Calculated properties

1. AlGeP (Imm2), (100) surface: r²SCAN+rVV10 E_surf 1.1 J m⁻²